Computed values

At the MACE-MPA-0 (machine-learned potential) level, YV2Ru3 (P4/mmm) (at 9 GPa) shows a volume of 15.1 Å³ per atom. According to r2SCAN+rVV10, Ti2TaV3C4 (P-3m1) (at 16 GPa) has a volume of 10.8 Å³ per atom.